H/Ge(110) at a coverage of one H on every top-layer Ge atom, etch step (*Ge)(*GeH)Ge(OH)2 + H2O(g) → (*GeH)Ge(OH)3 + *GeH (H2O breaking the Ge-Ge back bond; once the site has reacted with 1 H2O), lateral cell size: 1.36 nm² by HSE06-D3(BJ)//r²SCAN+rVV10 (remark: r2SCAN+rVV10 missed its lab check on barriers) -> intrinsic activation barrier (referenced to the adsorbed reactants) 1.16 eV, ETS (relative to separated reactants) 0.70 eV, reverse barrier 0.97 eV
hexagonal lanthanum(III) oxide, Hf_La-F_O pair, ground-state configuration in each charge state by DFT-r2SCAN (remark: not checked against measurements) -> trap level Et − Ev (+2/+1) 3.89 eV, pressure coefficient of the energy separation from the VBM up to the (+2/+1) level 20 meV/GPa, shift per unit pressure of the (+2/+1) trap depth measured from the conduction band edge, EC − ET -18 meV/GPa
the reaction Ru(EtCp)2* → Ru(cyclo[C(CH2CH3)CCHCHCH])(EtCp)* + H* on Ru(10-15) precovered with 5.9 NH per nm², 1.69 nm² cell by rev-vdW-DF2 (remark: the layer rearranges into a higher form than its reference, and a lower one may exist; the search may have missed a lower arrangement of the layer; the barrier may be too low, as DFT didn't follow the whole path) -> breaking C-H bond distance at the TS 1.46 Å, imaginary frequency of the transition state (magnitude, rigid slab) 556 cm^-1, net charge on the adsorbate at the saddle point (Bader partitioning) -0.31 e, zero-point vibrational energy correction to the forward reaction barrier -0.11 eV
Al(NMe2)3 adsorbed on Si(111), with one H on each top Si atom, molecular adsorption, coverage 0.87 nm⁻² by r²SCAN+rVV10 -> deformation energy of the surface 0.02 eV, adsorbate preparation energy 0.01 eV, adsorbate-surface interaction energy E_int at the adsorbed geometry -0.62 eV, adsorption energy contribution from nonlocal vdW correlation -0.48 eV
missing nitrogen atom with 2 added hydrogen atoms near the GaN(0001)/Al2O3 interface, d = 1.5 Å into GaN, interface 1: Ga-polar GaN(0001)/Al2O3 by DFT-HSE06 (remark: one site in one model; this method missed its lab check) -> isotropic part of the 69Ga hyperfine tensor at the atom with the largest spin, charge state 0 1273.2 MHz
amorphous In-Ga-Zn oxide (In:Ga:Zn = 3:1:1), In atom (bonded to 6 O; 3.51 Å from the defect) at an O vacancy (charge +2; the missing O was bonded to 2 In and 1 Ga; nearest metals Ga at 2.1 Å, In at 2.2 Å, In at 2.3 Å, In at 3.1 Å and Zn at 3.4 Å) by HSE06 on r²SCAN geometries (remark: such values missed their lab check, which had only other elements; a learned potential made the glass) -> QCC C_Q for In-115 -309 MHz
bimolecular gas-phase exchange RhH(CO)4 + In(CH3)3 → Rh(CH3)(CO)4 + InH(CH3)2 by transition-state theory with Eckart tunneling on r²SCAN-D4//ωB97X-D3(BJ) (remark: not checked against measurements; a far lower saddle may exist) -> log10 of the high-pressure-limit rate constant (cm³ molecule⁻¹ s⁻¹) at 100 °C -39.8, log10 of the high-pressure-limit rate constant (cm³ molecule⁻¹ s⁻¹) at 200 °C -34.7, log10 of the high-pressure-limit rate constant (cm³ molecule⁻¹ s⁻¹) at 300 °C -31.3, log10 of the high-pressure-limit rate constant (cm³ molecule⁻¹ s⁻¹) at 400 °C -28.9
surface of amorphous InGaZnO4, initially bare, where 7.7 O per nm² are each replaced by 2 F, recoil ejection of InF from the surface, kick along the outward normal to the group InF as a whole with ligands that it shared with its neighbours, which has 2 In-O, 3 In-F and 1 F-Zn bonds to the surface and whose In lies 1.78 Å below the highest atom, 1.16 nm² cell at 0 K by RPBE on r²SCAN geometries (remark: not checked against measurements; a learned potential made the glass) -> unrelaxed binding energy of InF (cost of removal as a neutral unit, all atoms fixed) 7.02 eV
C diffusion along the coincidence interface of Cu(111) with β-Si3N4(0001), matched at 9:1 surface cells, rotated by 0°, Si3N4 strained by -0.3% and -0.3% by DFT-r2SCAN (remark: this method missed its lab check; an idealized interface) -> segregation energy referenced to the solute's lowest-energy site in bulk Cu (negative values favor segregation) -1.14 eV
amorphous gallium zinc oxide with an atomic Ga:Zn ratio of 1:1, O atom (bonded to 2 Ga and 1 Zn; 3.60 Å from the defect) at an O vacancy (charge 0; the missing O was bonded to 1 Ga and 2 Zn; nearest metals Ga at 1.5 Å, Zn at 1.8 Å, Zn at 2.1 Å, Ga at 2.8 Å and Ga at 3.3 Å) by HSE06 on r²SCAN geometries (remark: such values missed their lab check; a learned potential made the glass; the sign means little, as η is near 1) -> ¹⁷O quadrupolar coupling constant C_Q -4.01 MHz
the aqueous equilibrium [Ge(OH)6]²⁻ + C7H6O3 ⇌ [Ge(C7H4O3)(OH)4]²⁻ + 2 H2O, ligand, in any protonation state: salicylate by PBE0-D3(BJ)/SMD//B3LYP-D4 with 12 explicit outer waters (remark: not checked against measurements, and ωB97M-V/SMD's mean absolute error on binding constants is 2.5 log units) -> log10(Keq) at T = 25 °C 12.2
2H-molybdenum(IV) sulfide (P63/mmc, no. 194), Cl_S, net spin moment: 0 μB for charge +1, 1 μB for charge 0 by DFT-r2SCAN -> ΔQ (+1/0) 1.55 amu^½ Å, largest atomic displacement between the +1 and 0 charge states 0.16 Å
lone strontium adatom on suspended monolayer 1H-MoTe2 with a molybdenum monovacancy, at its adsorption site by r²SCAN+rVV10 (remark: the spin state depends on the k-mesh) -> Hirshfeld magnetic moment of Sr 0.02 Bohr magnetons, net spin magnetization 2 Bohr magnetons
the reaction Co(EtCp)2* → Co(EtCp)* + (EtCp)* on Co(0001) by harmonic transition-state theory on RPBE//rev-vdW-DF2 (remark: the path may rise further; only an estimate, as no saddle converged; the reactant is unbound in this method, so this means little) -> base-10 logarithm of the forward reaction rate constant in s⁻¹ at 200 °C -7.1, base-10 logarithm of the forward reaction rate constant in s⁻¹ at 300 °C -3.6, base-10 logarithm of the forward reaction rate constant in s⁻¹ at 400 °C -1.2
O_i near the m-ZrO2(001)/a-SiO2 interface, 4.1 Å into the amorphous SiO2 from interface 1, bonded to 2 Si at charge 0, bonded to 2 Si at charge -2, Fermi level at the VBM of monoclinic ZrO2, against O2 molecules by DFT-r2SCAN (remark: one site in one model; includes a wider rearrangement of the stack; the defect moves or rebonds away from this site; not converged with the cell's size; its depth differs with its charge; not checked against measurements) -> formation energy (q = -2) 5.12 eV
m-HfO2(001) on a-SiO2, O atom (bonded to 2 Si at 1.60 to 1.64 Å with an angle of 133°; 5.9 Å from the defect's centre; 2.5 Å into the amorphous SiO2 from the interface) at an O vacancy (charge 0; 3.4 Å into the amorphous SiO2 from the interface) in a stack by DFT-HSE06 (remark: one small model of the interface) -> ground-state O partial charge from intrinsic atomic orbitals -0.92 e
alpha-quartz silicon dioxide, V_O-C_Si pair, spin state with total moment 0 μB for defect charge +2 and 1 μB for defect charge +1, metastable form of the defect at charge +2 by DFT-HSE06 (remark: one charge is never the lowest (negative U)) -> trap level Et − Ev (+2/+1) 3.11 eV, trap depth Ec − Et (+2/+1) 4.72 eV
dissociation of Co(CO)3(NO)* into Co(CO)2(NO)* and CO* on the Al/Co-terminated CoAl(110) surface precovered with 17.6 Co atoms per nm², periodic surface cell of 0.91 square nanometres by harmonic transition-state theory on RPBE//rev-vdW-DF2 (remark: may include the slab's own magnetism; only an estimate, as no saddle converged; may be too fast, as any rise to the separated fragments isn't counted; further bonds break past the saddle) -> log10 of the reactive sticking coefficient at 300 °C -0.7
hydroxylated (001)-oriented monoclinic ZrO2 surface with 7.5 × 10¹⁴ bridging OH/cm², band of the rock of CH3 bonded to Si (the highest in wavenumber of 3 such; 3 modes per cell) at the reacting site after the step O-H* + SiMe3(NMe2) → O-SiMe3* + HNMe2, slab model with a cell area of 1.1 nm² by r²SCAN+rVV10 (remark: not checked against measurements; the product may have lower forms) -> IR band intensity per simulation cell (electric field along the surface normal) 12 km/mol
TiN(111) with a complete NH monolayer at the would-be N positions, Xe atom (no bond to the surface) of reacted XeF2 (split into Xe (with no bond to the surface) and 2 × F (on Ti)), 1.08 nm⁻² coverage by RPBE ΔSCF on r²SCAN+rVV10 geometries (remark: not checked against measurements; an idealized termination; other products may be lower; the hole is probably overscreened in this small cell) -> XPS chemical shift of Xe 3d5/2 vs. Xe bonded to 2 F in XeF2(g) (adsorbate-free surface work function added) -5.35 eV
fcc elemental silver, Al–vacancy pair moving on the Ag sublattice, path: the lowest for long-range travel by DFT-PBEsol (remark: a rival form or path lies close; this method missed its lab check) -> migration volume (positive if pressure raises the barrier) 2.3 Å3, strain derivative of the migration barrier for biaxial strain in the (111) plane (tensile positive), minimum over orientations -24 meV/%, highest slope of migration energy vs. tensile biaxial strain in the (111) plane among hop orientations -5 meV/%, min. dE_m/dε over orientations (uniaxial stress ∥ [100], tensile ε > 0) -50 meV/%, largest (most positive) strain coefficient of the migration energy among orientations, under uniaxial tension along [100] 21 meV/%
bare tetragonal SrTiO3(001), SrO-ended, ordered monolayer of the phosphonic acid C10H6F17O3P (R-PO(OH)2 → RPO3H* + H*, R = 1H,1H,2H,2H-perfluorodecyl, H* on a surface anion), Γ = 1.65 molecules nm⁻², 1/cell by optB88-vdW on rev-vdW-DF2 geometries (remark: not checked against measurements; protons moved, so the layer isn't quite the equation's product) -> average reaction energy per adsorbate (uncoated surface and gas as reference, negative = favourable) -4.68 eV
fluorinated monoclinic HfO2(-111), with 18.3 F per nm², one impact of a neutral 25 eV Ar atom, incident at 30° from the normal, on a line that passes 1.02 Å from F 1.2 Å above the top and 1.97 Å from F 1.0 Å above the top, slab at 0 K by r²SCAN molecular dynamics (remark: one trajectory, not a mean) -> max. Ar depth relative to the highest host atom (positive below, negative above) -1.68 Å, projectile–F distance of closest approach 1.69 Å, projectile–Hf distance of closest approach 2.08 Å, projectile–O distance of closest approach 2.81 Å
amorphous indium gallium oxide with an atomic In:Ga ratio of 1:5, O atom (bonded to 3 Ga; 3.46 Å from the defect) at interstitial H (charge +1; as a hydroxyl; nearest metals Ga at 2.4 Å, Ga at 2.5 Å, Ga at 2.6 Å, Ga at 3.0 Å and Ga at 3.4 Å) by LAK on r²SCAN geometries (remark: such values missed their lab check; a learned potential made the glass) -> ¹⁷O quadrupolar coupling constant C_Q 5.35 MHz
the reaction Pt(CH2CHCH2)2* + O* → Pt(CH2CHCH2)(CH2CCH2)* + OH* on Pt(111) by rev-vdW-DF2 (remark: this method missed its lab check) -> activation barrier with respect to the separately adsorbed reactants 1.27 eV
Al(CH3)3I_ads + Cu_ads → Al(CH3)2I_ads + Cu(CH3)_ads on the η2-CuAl(001) surface (axes b < c < a) terminated by both Al and Cu by RPBE//rev-vdW-DF2 (remark: this method puts whole depositions too far uphill) -> ΔE of reaction with adsorbates at infinite separation -0.63 eV
a single Ir adatom on Re(0001) by DFT-PBEsol (remark: the same calculation in r2SCAN+rVV10 missed its lab check on metal adatoms) -> adsorption energy relative to the free atom (negative = bound) -7.496 eV
HfZrO4 (HZO) (Pc, no. 7), H_i-W_Hf pair, spin state with total moment 1 μB for defect charge -2 and 0 μB for defect charge -3, metastable form of the defect at charge -2 by DFT-r2SCAN (remark: this method missed its lab check) -> trap level Et − Ev (-2/-3) 4.00 eV, trap depth Ec − Et (-2/-3) 0.46 eV
aqueous oxidation of the Si-Ge bond of Si(OH)-Ge at a corner of a ten-atom cage cut from silicon and capped with H, as on a (111) face, with Si elsewhere (a cluster model of SiGe) by H2O2, 3 more waters included explicitly, 1 mol dm⁻³ etchant, oxidation proceeds stepwise by r²SCAN-D4/SMD//B3LYP-D4 (remark: this method missed its lab check; the change with temperature is unreliable; ωB97M-V's barriers for Ge and SiGe are far above those from measured etch rates) -> log10 of the Eyring rate constant per bond (s⁻¹) at 80 °C and 1 M etchant 2.1
zinc-blende gallium(III) arsenide (F-43m, no. 216), H_i-S_As pair, charge +1, spin 1/2, about C3v symmetry, nucleus: As with 4 Ga at 2.42 to 2.45 Å, 4.57 Å from the atom with the most spin, mean of 3 alike by PBEsol on HSE06 geometries (remark: this charge is never the stable one) -> eQV_zz/h at the ⁷⁵As nucleus 5.41 MHz, Voronoi spin population of the atom 0.042 electrons
ScCp2Cl adsorbed on Al/Sc-terminated Al3Sc(111) precovered with 15.3 Al per nm², 2.03 nm² cell by RPBE//rev-vdW-DF2 (remark: the same calculation in rev-vdW-DF2 missed its lab check on clean surfaces; the surface itself rearranges; the layer rearranges into a higher form than its reference, and a lower one may exist) -> adsorption energy (negative values indicate binding) -0.49 eV
c-CeO2(111) (fluorite, Fm-3m, free-standing slab, 5 cation layers), -2% equibiaxial strain, adsorbate-free by one-shot HSE06 on r²SCAN+rVV10 orbitals and geometries (remark: not checked against measurements; one-shot gaps come out too wide in this compound; the k-mesh can miss a band edge) -> electron affinity measured from the bulk EC to the mean of the two surface vacuum levels 2.91 eV